DFT results

Task: estimate the HSE06 result for the Ti-Zn compound TiZn5 (Cmmm) (fixed HfZn5 cell).
Answer: wavenumber of the lowest-lying optical phonon at the Brillouin zone centre (negative if imaginary) 94.32 cm⁻¹

Task: estimate the r2SCAN result for CsNaPdH2 (I4mm).
Answer: wavenumber of the lowest-lying optical phonon at the Brillouin zone centre (negative if imaginary) -29.64 cm⁻¹

Task: estimate the PBEsol result for FeGeN2 (P63/mmc).
Answer: wavenumber of the lowest-lying optical phonon at the Brillouin zone centre (negative if imaginary) 66.67 cm⁻¹

Task: estimate the PET-OMat-S+D3(BJ) (machine-learned potential) result for Sn2ZrS4Se2 (P3m1) (at 4 GPa).
Answer: wavenumber of the lowest-lying optical phonon at the Brillouin zone centre (negative if imaginary) 36.52 cm⁻¹

Task: estimate the HSE06 result for V5Si (Cmmm) (at 4.5 GPa).
Answer: wavenumber of the lowest-lying optical phonon at the Brillouin zone centre (negative if imaginary) 157.7 cm⁻¹

Task: estimate the PBEsol result for Pt6CdAg3 (Pm) (+1.5% biaxial strain in the (010) plane).
Answer: wavenumber of the lowest-lying optical phonon at the Brillouin zone centre (negative if imaginary) 33.16 cm⁻¹

Q: What does LDA give for Sn2CGe (P63mc)?
A: The wavenumber of the lowest-lying optical phonon at the Brillouin zone centre (negative if imaginary) is 40.20 cm⁻¹.

Task: estimate the PET-OMat-S (machine-learned potential) result for Mn2Cd2SeTe3 (P3m1) (remark: not the ground state).
Answer: wavenumber of the lowest-lying optical phonon at the Brillouin zone centre (negative if imaginary) 23.65 cm⁻¹

Q: What does PBEsol give for the Y-Sc-Al compound YScAl6 (P-6m2)?
A: The wavenumber of the lowest-lying optical phonon at the Brillouin zone centre (negative if imaginary) is 141.2 cm⁻¹, the phonon contribution to the basal-plane electrical resistivity at room temperature is 23.81 μΩ·cm, the phonon-limited electrical resistivity ρc at room temperature is 16.75 μΩ·cm, the electron-phonon coupling strength λ is 0.367 and the electron mean free path at room temperature is 7.909 nm.

Task: estimate the PBEsol result for defect chalcopyrite Ga2MnS4 (ε_biax = +3% in the (001) plane, all other strains zero).
Answer: wavenumber of the lowest-lying optical phonon at the Brillouin zone centre (negative if imaginary) 100.5 cm⁻¹

Q: What does BEEF-vdW give for the Zr-Rh-Au compound ZrRhAu2 (P4/mmm)?
A: The wavenumber of the lowest-lying optical phonon at the Brillouin zone centre (negative if imaginary) is 79.02 cm⁻¹.

Task: estimate the PBEsol result for RhLaAsO (P4/nmm).
Answer: wavenumber of the lowest-lying optical phonon at the Brillouin zone centre (negative if imaginary) 66.67 cm⁻¹, phonon contribution to the basal-plane electrical resistivity at room temperature 39.40 μΩ·cm, phonon-limited electrical resistivity ρc at room temperature 5228 μΩ·cm, electron-phonon coupling strength λ 0.466 and electron mean free path at room temperature 3.778 nm

Q: What does HSE06 give for MoCs2OF5 (I4mm) (-3.6% isotropic strain within the (001) plane)?
A: The wavenumber of the lowest-lying optical phonon at the Brillouin zone centre (negative if imaginary) is 33.01 cm⁻¹.

Task: estimate the PBEsol result for TiVAlN (P-6m2).
Answer: wavenumber of the lowest-lying optical phonon at the Brillouin zone centre (negative if imaginary) 105.4 cm⁻¹, phonon contribution to the basal-plane electrical resistivity at room temperature 27.80 μΩ·cm, phonon-limited electrical resistivity ρc at room temperature 82.98 μΩ·cm, electron-phonon coupling strength λ 0.372 and electron mean free path at room temperature 4.107 nm

Q: What does PBEsol give for AlGa4P3As2 (R3m)?
A: The wavenumber of the lowest-lying optical phonon at the Brillouin zone centre (negative if imaginary) is 46.22 cm⁻¹.

Q: What does PET-MAD-S 1.6 (machine-learned potential) give for the Ti-Zn compound TiZn (P4/nmm)?
A: The wavenumber of the lowest-lying optical phonon at the Brillouin zone centre (negative if imaginary) is 132.6 cm⁻¹.

Task: estimate the PBEsol result for cesium lithium indium chloride (Cs2LiInCl6) (P-3m1).
Answer: wavenumber of the lowest-lying optical phonon at the Brillouin zone centre (negative if imaginary) 32.97 cm⁻¹

Q: What does PET-MAD-S 1.6 (machine-learned potential) give for Sn2Pb3Se4Te (R3m) (under +4.5% shear between [0001] and [1-100])?
A: The wavenumber of the lowest-lying optical phonon at the Brillouin zone centre (negative if imaginary) is 24.89 cm⁻¹.

Task: estimate the PBEsol result for Ti2VSi3 (Amm2) (-0.8% biaxial strain in the (100) plane).
Answer: wavenumber of the lowest-lying optical phonon at the Brillouin zone centre (negative if imaginary) 156.4 cm⁻¹

Q: What does PBEsol give for Bi2LaO4Br (P4/mmm) (uniaxially strained by +1.6% along [100])?
A: The wavenumber of the lowest-lying optical phonon at the Brillouin zone centre (negative if imaginary) is 50.70 cm⁻¹, the average ε∞ is 6.225 and the static refractive index n(0) averaged over directions is 2.495.

Q: What does r2SCAN+D3(BJ) give for MoNbSSe3 (P3m1)?
A: The wavenumber of the lowest-lying optical phonon at the Brillouin zone centre (negative if imaginary) is 24.30 cm⁻¹.

Q: What does r2SCAN give for the Cu-In compound Cu2In (C2/c) (+1.2% isotropic strain within the (010) plane)?
A: The wavenumber of the lowest-lying optical phonon at the Brillouin zone centre (negative if imaginary) is 41.22 cm⁻¹.

Q: What does r2SCAN give for lanthanum silver oxide (La2Ag2O5) (C2/m) (at 8 GPa)?
A: The wavenumber of the lowest-lying optical phonon at the Brillouin zone centre (negative if imaginary) is 69.54 cm⁻¹.

Task: estimate the MACE-MPA-0 (machine-learned potential) result for HgCdSTe (R3m).
Answer: wavenumber of the lowest-lying optical phonon at the Brillouin zone centre (negative if imaginary) 21.79 cm⁻¹